Rh2NiIn4 (I4/mmm) was studied in r2SCAN meta-GGA, where its formation energy from the elements equals -0.3 eV atom⁻¹.

Within MS1, BCuNb (#189) (remark: doubtful: it includes the strain energy of another functional's geometry) is found to have a formation energy from the elements of -0.2 eV atom⁻¹.